Simulation summary

Bi3Ge2ScSe4Te4 in Pmm2, no. 25 by MACE-MPA-0 (machine-learned potential) (remark: doubtful: the cell and its end members may not have kept one structure) -> GeSc2Se2Te2–GeBi2Se2Te2 mixing energy (Pmm2 endmembers as reference) 44.11 meV atom⁻¹
BiGe2Sc3Se4Te4 in Pmm2, no. 25 by PBE (remark: doubtful: the cell and its end members may not have kept one structure) -> GeSc2Se2Te2–GeBi2Se2Te2 mixing energy (Pmm2 endmembers as reference) 7.717 meV atom⁻¹